Calculated properties

The reaction Zr-O + NH3 → Zr-NH2 + H-O of one molecule with one Zr-O bond in amorphous phase of Zr2Al2O7 (one representative bond of length 2.17 Å between the attacked Zr (bound to 7 O) and the departing O (bound to 1 Al and 2 Zr, at 97° and 107° to the bond)) was studied in r2SCAN+rVV10 (remark: not checked against measurements; a learned potential made the glass; other bonds change too; the search is unsure in glasses with a metal), where its energy of the molecule beside the bond before it reacts (relative to the free gas and the empty glass) equals 1.40 eV.
Within rev-vdW-DF2 on r2SCAN+rVV10 geometries, the reaction Se-Se + H2 → Se-H + H-Se of one molecule with one Se-Se bond in amorphous GeSe2 (at one 2.34 Å bond picked as typical, with the attacked Se bonded to 1 Se and 1 Ge, and the leaving Se to 1 Se and 1 Ge at an angle of 102° to the bond) (remark: not checked against measurements; a learned potential made the glass) is found to have an energy of the molecule beside the bond before it reacts (relative to the free gas and the empty glass) of 0.16 eV.